DFT results

We ran GGA-PBEsol on MgAl2Te4 [Ama2, no. 40] and found that its elastic Debye temperature is 189.9 K.
When SrMoPO2 [P4/mmm, no. 123] is calculated with GGA-PBEsol, the density of states within about 0.2 eV of the Fermi level is 0.317 states/eV per atom.
We ran PBEsol+SOC on Hg5Al2 [I4/mmm, no. 139] (at a pressure of 2.5 GPa) and found that its density of states within about 0.2 eV of the Fermi level is 0.379 states/eV per atom.
We ran SOGGA11 on ordered In0.2Al0.8P0.8As0.2 [Imm2, no. 44] (remark: doubtful) and found that its hole mass (harmonic mean over directions) is 0.461 m_e.
We ran MACE-MPA-0 (machine-learned potential) on Hf2CrMn [Fm-3m, no. 225] and found that its volume is 16.3 Å³ per atom.
We ran rev-vdW-DF2 on TCNE (C6N4) [P21/c, no. 14] ((010) biaxial strain, ε_∥ = +1.6%, ε_⊥ = 0) (remark: doubtful) and found that its hole mass (harmonic mean over directions) is 2.195 m_e.
We ran LDA on Mg2PbO4 [C2/m] and found that its energy of formation is -2.26 eV per atom.
We ran GAM on Sc2FeZn4Ge2 [I4/mmm, no. 139] and found that its volume is 17.8 Å³ per atom.
We ran LAK on TiPtSi2 [Pmmm] and found that its volume is 14.3 Å³ per atom.
We ran r2SCAN+rVV10 on TiMnTe4 [C2/m, no. 12] and found that its lattice constant a is 14.40 Å, its lattice constant b is 3.854 Å, its lattice constant c is 6.608 Å, its density is 6.235 g/cm³, its mean distance to the nearest neighbour is 2.736 Å and its β of the conventional cell is 117.0 °.
We ran GGA-PBEsol on chalcostibite copper antimony disulfide (uniaxial strain ε = -2.4% along [010]) and found that its mean electron mass is 0.75 electron masses.
We ran r2SCAN+D3(BJ) on C6Cl2N2S4 [P21/c, no. 14] (+2.4% biaxial strain parallel to (001)) (remark: doubtful) and found that its hole mass (harmonic mean over directions) is 3.452 m_e.
We ran r2SCAN+D3(BJ)-ATM on K3Na2AuO2Te [P-4m2, no. 115] and found that its lowest optical phonon at the zone centre (negative if imaginary) is 42.12 cm⁻¹, its mean electronic relative permittivity is 3.311 and its long-wavelength refractive index (mean over directions) is 1.820.
When Sr4CrFeO6 [C2/m, no. 12] is calculated with r2SCANh, the net moment is 0.17 μB per atom.
We ran GGA-PBEsol on WPt4Ir3 [I4/mmm, no. 139] and found that its density of states within about 0.2 eV of the Fermi level is 1.036 states/eV per atom.
We ran LDA on NiCo5Ge3 [P63/mcm] (at 2 GPa) and found that its calculated band gap is 0.00 eV.